Computed values

1. a-InGaZnO (In:Ga:Zn = 10:1:1), O atom (bonded to 3 In and 1 Ga; 2.85 Å from the defect) at interstitial H (charge -1; as a hydroxyl; nearest metals In at 2.5 Å, In at 2.7 Å, In at 2.8 Å, Ga at 2.8 Å and Ga at 2.9 Å): LAK on r2SCAN geometries (remark: such values missed their lab check; a learned potential made the glass; it may ionize in a larger cell; metals trap two of the electrons, and in HSE06 such forms are almost never as stable as charge +1) electric quadrupole coupling constant C_Q of the O-17 nucleus 4.44 MHz
2. monoclinic ZrO2, Cl_{O} defect, 3-fold Zr-coordinated O site, mean distance 2.09 Å, total magnetic moment 0 μB for q = +1 and 1 μB for q = 0: HISS (remark: such values missed their lab check) vertical optical transition energy for electron ionization at q = 0 1.53 eV
3. hydrolytic cleavage of the silicon–oxygen bond of the SiO2 model compound Si(OH)3-OSi(OH)2F by H3O⁺ in aqueous acid, 3 additional explicit H₂O, etchant at 1 mol L⁻¹, associative reaction path: ωB97M-V/SMD//B3LYP-D4 (remark: this method missed its lab check; probably too high, as the hydronium must stay beside the bond) electronic energy of the reactant complex relative to the isolated reactants -54.6 kJ mol⁻¹, electronic energy ΔE of transition state 1 (hydrogen transfer and Si–O bond formation) referenced to the free reactants -6.0 kJ mol⁻¹, electronic energy of INT1 (adduct) relative to the isolated reactants -22.6 kJ mol⁻¹, ΔE(TS2, 2 H transfers) relative to separated reactants 17.9 kJ mol⁻¹, ΔEel(separated reactants → adduct IM2) 14.7 kJ mol⁻¹, electronic energy of the post-reaction complex with respect to the separated reactants -31.9 kJ mol⁻¹
4. ordered Hf0.5Zr0.5O2 (Pc), v_{O}–H_{i} pair, O position, neighbour shell 1 Hf + 2 Zr averaging 2.11 Å, spin moment 1 μB at q = -2, 0 μB at q = -3: HISS (remark: a lower electronic state was found; the host also self-traps holes; such values missed their lab check) luminescence band width at 0 K for capture of a hole by the defect with charge -3 0.46 eV